DFT results

Compound & Space group & Method & Result \\
\hline
PbCdSSe & R3m & PET-MAD-S 1.6 (machine-learned potential) & GH 23.39 GPa; E_VRH 62.27 GPa; elastic stiffness coefficient c11 89.43 GPa; elastic stiffness coefficient c12 48.07 GPa; elastic stiffness coefficient c13 46.48 GPa; elastic stiffness coefficient c33 91.38 GPa \\
LuSc2Sn3O6 & C2/m & SevenNet-l3i5 (machine-learned potential) & GH 52.01 GPa; E_VRH 135.3 GPa; ω_max(Γ) of the simulation cell 563.0 cm^-1; excess enthalpy over a mechanical mixture of R-3m ScSnO2 and R-3m LuSnO2 -1.291 meV/atom; νH 0.301; speed of sound (longitudinal, polycrystalline) 5.364 km/s \\